Computed values

crystal  space group  case  method  remark  on-site force constant of H (softest direction) [eV/Å²]  on-site force constant of H (intermediate direction) [eV/Å²]  on-site force constant of H (stiffest direction) [eV/Å²]
cubic diamond (carbon)  -  H_i, net charge -1 e  r2SCAN  -  7.6  7.6  20.7
rutile tin(IV) oxide  P4_2/mnm  H_i, net charge +1 e  PBEsol  -  2.6  4.8  32.5
monoclinic ZrO2  P21/c  interstitial H, charge +1  r2SCAN  -  2.0  2.9  43.2
cubic aluminum monophosphide  -  H_P, charge q = 0, off-site relaxation of H, quasi-interstitial beside the vacant site  PBEsol  -  1.3  1.5  6.2
wurtzite aluminium nitride  -  H_i, net charge +1 e  HSE06  rough, as an atom is too loosely held to be harmonic  0.9  0.9  47.3
ZnInGaO4  R3m  H on O's site, ordered model, (1 Ga + 3 Zn)-coordinated O site, charge +1  HSE06  -  2.4  3.2  3.4
c-diindium trioxide  -  H_i, net charge +1 e  HSE06  -  2.8  3.8  40.1
ZB gallium monoarsenide  -  H_As, q = +2, with off-site relaxation of the hydrogen atom  r2SCAN  rough, as an atom is too loosely held to be harmonic  0.9  0.9  10.0